Computed values

Task: estimate the r2SCAN ΔSCF on r2SCAN+rVV10 geometries result for a surface Ta atom (bonded to 5 N, and to O of the adsorbate; 0.1 Å below the adsorbate-free surface's top heavy atom; one of 4 alike) beside intact adsorbed RuO4 on bare cubic TaN(100), distorted (coverage 0.65 per nm²) (remark: its lab check passed, but had no case like this; the thin slab distorts; the surface is metastable, as it has a lower form; partly dissociated, with a bond stretched by over 18%; may be in another magnetic state; the slab is probably too thin, so it may be 0.4 eV off; a bond of the surface opens).
Answer: Ta 4f7/2 chemical shift referenced to the substrate's own Ta 4f7/2 line 0.44 eV, Ta 4f7/2 CLS in the initial-state approximation, relative to the substrate peak -0.02 eV and final-state component of the Ta 4f7/2 CLS (referenced to the substrate line) 0.46 eV